formula, space group, method, remark, result
CsNa2BiF6, "R3, no. 146", PET-MAD-S 1.6 (machine-learned potential), -, elastic constant C44 13.63 GPa; Poisson's ratio (Hill average) 0.316; longitudinal speed of sound in a polycrystal 3.176 km/s; transverse speed of sound in a polycrystal 1.646 km/s; elastic Debye temperature 212.8 K
Sr2BiCl2, "I4/mmm, no. 139", SevenNet-0 (machine-learned potential), -, elastic constant C44 8.60 GPa; Poisson's ratio (Hill average) 0.361; longitudinal speed of sound in a polycrystal 3.169 km/s; transverse speed of sound in a polycrystal 1.476 km/s; elastic Debye temperature 154.0 K
Ca3ZnO4, I4/mmm, MACE-MPA-0 (machine-learned potential), -, elastic constant C44 70.95 GPa; Poisson's ratio (Hill average) 0.244; longitudinal speed of sound in a polycrystal 7.106 km/s; transverse speed of sound in a polycrystal 4.133 km/s; elastic Debye temperature 578.9 K
TiPdCuGa, "F-43m, no. 216", HSE06, -, elastic constant C44 92.74 GPa; Poisson's ratio (Hill average) 0.388
ZrRh2Au, "P4/mmm, no. 123", PET-OMat-S (machine-learned potential), -, elastic constant C44 108.9 GPa; Poisson's ratio (Hill average) 0.290; longitudinal speed of sound in a polycrystal 4.935 km/s; transverse speed of sound in a polycrystal 2.683 km/s; elastic Debye temperature 351.5 K
Ru3Al5, "P4mm, no. 99", PET-OMat-S (machine-learned potential), -, elastic constant C44 15.02 GPa; Poisson's ratio (Hill average) 0.372; longitudinal speed of sound in a polycrystal 5.322 km/s; transverse speed of sound in a polycrystal 2.406 km/s; elastic Debye temperature 328.1 K
LiBaAs, "P63/mmc, no. 194", PET-OMat-S (machine-learned potential), -, elastic constant C44 28.46 GPa; Poisson's ratio (Hill average) 0.203; longitudinal speed of sound in a polycrystal 4.021 km/s; transverse speed of sound in a polycrystal 2.455 km/s; elastic Debye temperature 266.9 K
Y2Sc2InN5, "R3m, no. 160", PET-OMat-S (machine-learned potential), -, elastic constant C44 93.74 GPa; Poisson's ratio (Hill average) 0.238; longitudinal speed of sound in a polycrystal 7.316 km/s; transverse speed of sound in a polycrystal 4.288 km/s; elastic Debye temperature 600.8 K
CaPd5, P6/mmm, PET-OMAD-S (machine-learned potential), -, elastic constant C44 58.68 GPa; Poisson's ratio (Hill average) 0.307; longitudinal speed of sound in a polycrystal 4.871 km/s; transverse speed of sound in a polycrystal 2.572 km/s; elastic Debye temperature 329.8 K
VWCN, P3m1, PET-OMat-S (machine-learned potential), -, elastic constant C44 196.7 GPa; Poisson's ratio (Hill average) 0.223; longitudinal speed of sound in a polycrystal 7.624 km/s; transverse speed of sound in a polycrystal 4.554 km/s; elastic Debye temperature 702.2 K
Ti2RhPtSi2, "P-6m2, no. 187", SevenNet-l3i5 (machine-learned potential), doubtful: it relaxed to a cell whose proportions differ from the given one's by over 8%, elastic constant C44 50.64 GPa; Poisson's ratio (Hill average) 0.387; longitudinal speed of sound in a polycrystal 5.260 km/s; transverse speed of sound in a polycrystal 2.256 km/s; elastic Debye temperature 309.5 K
ZrTiPd, P4/nmm, MACE-MPA-0 (machine-learned potential), -, elastic constant C44 47.70 GPa; Poisson's ratio (Hill average) 0.369; longitudinal speed of sound in a polycrystal 4.767 km/s; transverse speed of sound in a polycrystal 2.170 km/s; elastic Debye temperature 277.0 K
TaV2N3, P63mc, MACE-MPA-0 (machine-learned potential), doubtful: it relaxed to a cell whose proportions differ from the given one's by over 8%, elastic constant C44 16.58 GPa; Poisson's ratio (Hill average) 0.470; longitudinal speed of sound in a polycrystal 5.209 km/s; transverse speed of sound in a polycrystal 1.237 km/s; elastic Debye temperature 188.3 K
Be6ZnS2Se5, "R3m, no. 160", PET-OMAD-S (machine-learned potential), -, elastic constant C44 43.60 GPa; Poisson's ratio (Hill average) 0.241; longitudinal speed of sound in a polycrystal 5.907 km/s; transverse speed of sound in a polycrystal 3.450 km/s; elastic Debye temperature 444.5 K
GaAlTe3, "R3c, no. 161", PET-OMAD-S (machine-learned potential), -, elastic constant C44 8.29 GPa; Poisson's ratio (Hill average) 0.381; longitudinal speed of sound in a polycrystal 3.569 km/s; transverse speed of sound in a polycrystal 1.566 km/s; elastic Debye temperature 175.8 K
BaPdN, P42/mmc, MACE-MPA-0 (machine-learned potential), -, elastic constant C44 22.53 GPa; Poisson's ratio (Hill average) 0.309; longitudinal speed of sound in a polycrystal 3.846 km/s; transverse speed of sound in a polycrystal 2.022 km/s; elastic Debye temperature 241.3 K
Pb4SSe2Te, "P4/mmm, no. 123", PET-OMat-S (machine-learned potential), -, elastic constant C44 9.61 GPa; Poisson's ratio (Hill average) 0.295; longitudinal speed of sound in a polycrystal 2.991 km/s; transverse speed of sound in a polycrystal 1.614 km/s; elastic Debye temperature 171.2 K
Cu2NiPt, "P4/mmm, no. 123", MACE-MPA-0 (machine-learned potential), -, elastic constant C44 95.72 GPa; Poisson's ratio (Hill average) 0.333; longitudinal speed of sound in a polycrystal 4.455 km/s; transverse speed of sound in a polycrystal 2.230 km/s; elastic Debye temperature 319.2 K
NiAgIn4, "P4/mmm, no. 123", SevenNet-l3i5 (machine-learned potential), -, elastic constant C44 13.47 GPa; Poisson's ratio (Hill average) 0.382; longitudinal speed of sound in a polycrystal 3.146 km/s; transverse speed of sound in a polycrystal 1.375 km/s; elastic Debye temperature 162.7 K
Na2Mg2SbBi, "P4mm, no. 99", PET-OMat-S (machine-learned potential), -, elastic constant C44 11.64 GPa; Poisson's ratio (Hill average) 0.283; longitudinal speed of sound in a polycrystal 3.192 km/s; transverse speed of sound in a polycrystal 1.755 km/s; elastic Debye temperature 189.7 K
SrCuCl4, "I4/mcm, no. 140", PBEsol, not the ground state, elastic constant C44 5.55 GPa; largest spin moment on one atom 0.481 μB; Poisson's ratio (Hill average) 0.378; longitudinal speed of sound in a polycrystal 3.951 km/s; transverse speed of sound in a polycrystal 1.752 km/s; elastic Debye temperature 203.8 K
W3Mo3Pt2, "P-4m2, no. 115", PET-OMat-S (machine-learned potential), -, elastic constant C44 157.9 GPa; Poisson's ratio (Hill average) 0.338; longitudinal speed of sound in a polycrystal 4.881 km/s; transverse speed of sound in a polycrystal 2.412 km/s; elastic Debye temperature 321.8 K
LaNiSn2Ge, I4mm, MACE-MPA-0 (machine-learned potential), -, elastic constant C44 19.69 GPa; Poisson's ratio (Hill average) 0.338; longitudinal speed of sound in a polycrystal 3.707 km/s; transverse speed of sound in a polycrystal 1.833 km/s; elastic Debye temperature 216.7 K
KLuTe2, R-3m, SevenNet-l3i5 (machine-learned potential), -, elastic constant C44 13.99 GPa; Poisson's ratio (Hill average) 0.275; longitudinal speed of sound in a polycrystal 2.931 km/s; transverse speed of sound in a polycrystal 1.633 km/s; elastic Debye temperature 165.2 K